Computed values

* ZnO (wurtzite), Na content 4.17% and In content 4.17% of cation sites, zero stress, single Zn44Na2In2O48 SQS, lowest-energy unconstrained switching path found, 48 f.u. reversed: r2SCAN+rVV10 volume per cation site at the transition state 24.31 Å^3, axial ratio c/a of the saddle-point configuration 1.594, computed band-gap energy (at the transition state) 1.1 eV
* antipolar orthorhombic (Pbca) Hf0.5Zr0.5O2 with Mg on 3.12% of the cation sites and Ta on 6.25% of the cation sites, stress-free, one quasi-random Zr15Hf14Ta2MgO64 cell: r2SCAN+rVV10 cell volume per cation 33.02 Å^3
* B3-type GaN with Dy at 4.17% cation-site occupancy, relaxed lattice parameters and positions (zero stress), one Ga46Dy2N48 SQS, no configurational averaging: r2SCAN+rVV10 cell volume per cation 23.10 Å^3
* polar orthorhombic (Pca21) ZrO2 with La on 6.25% of the cation sites and compensating vacancies on 1.56% of the O sites, clamped to the polar phase's (001) plane at +1% biaxial strain, in its own lowest orientation, one quasi-random Zr30La2O63 cell: r2SCAN+rVV10 cell volume per cation 34.83 Å^3, average in-plane normal stress, (σ_1 + σ_2)/2, tension positive 1.9 GPa
* rs-GaN with 16.7 cation% Zn and 16.7 cation% Ge, relaxed lattice parameters and positions (zero stress), one Ga32Zn8Ge8N48 SQS, no configurational averaging: r2SCAN+rVV10 cell volume per cation 18.80 Å^3
* Gd-doped polar orthorhombic HfO2 (Pca2₁) with Gd on 6.25% of cation sites and charge-compensating vacancies on 1.56% of O sites, 0% biaxially strained (001) film, disorder represented by a single Hf30Gd2O63 SQS, concerted polarization flip via Pbcm as the oxygens pass between cations from one side of their plane to the other: r2SCAN+rVV10 (remark: 4f levels left out) volume per cation site at the transition state 32.90 Å^3, computed band-gap energy (at the transition state) 3.8 eV
* Gd-doped polar orthorhombic Hf0.75Zr0.25O2 (Pca2₁) with Gd on 12.5% of cation sites and charge-compensating vacancies on 3.12% of O sites, relaxed lattice parameters and positions (zero stress), one Hf21Zr7Gd4O62 SQS, no configurational averaging: r2SCAN+rVV10 cell volume per cation 34.23 Å^3, average anion off-centering along the polar direction, relative to the fluorite sites 0.243 Å
* Pca2₁ Hf0.5Zr0.5O2, ε_xx = ε_yy = +2% referred to the polar phase's (011) plane, this phase's own lowest-energy orientation, one SQS realization, Hf16Zr16O64: r2SCAN+rVV10 cell volume per cation 34.32 Å^3, average in-plane normal stress, (σ_1 + σ_2)/2, tension positive 7.0 GPa